crystal  theory  remark  E_d (hopping, easiest direction) [eV]  E_d (hopping, second easiest direction) [eV]  E_a (exchange mechanism, adatom with surface atom) [eV]
one Co atom adsorbed on the Cu(110) slab with an applied equibiaxial tensile strain of 3%  r²SCAN+rVV10  not checked against measurements; the adatom is metastable, as it's lower once it enters or rearranges the surface  0.322  1.411  0.367